crystal  space group  system  theory  remark  result
tetragonal ScTiAl6  P4/mmm, tetragonal  -  DFT (PBEsol)  -  DOS near E_F (about ±0.2 eV) 0.368 states/eV per atom
trigonal SrSnSeO6  P312, trigonal  with the lattice vectors of CaSnSeO6  r2SCAN+D3(BJ)  without LO-TO splitting  highest optical phonon frequency at Γ 735 1/cm
rhombohedral ordered In0.2Al0.8P  R3m, rhombohedral  -  r2SCAN meta-GGA  -  cell volume per atom 21.5 Å^3/atom
orthorhombic ordered BaS0.25Se0.75  Pmmm, orthorhombic  -  WC  doubtful  CBM effective mass 0.38 mₑ
cubic HfNi4Cu  F-43m, cubic  -  TM  -  DOS near E_F (about ±0.2 eV) 0.611 states/eV per atom
hexagonal La2PtCuGe2  P-6m2, hexagonal  -  SOGGA  -  cell volume per atom 21.6 Å^3/atom
hexagonal TaVB4  P6/mmm, hexagonal  2/2 SL  r2SCAN meta-GGA  -  calculated band gap 0.00 eV
trigonal Ba3S2Se  P-3m1, trigonal  -  AM05  doubtful: it includes the strain energy of another functional's geometry  formation energy -2.23 eV atom⁻¹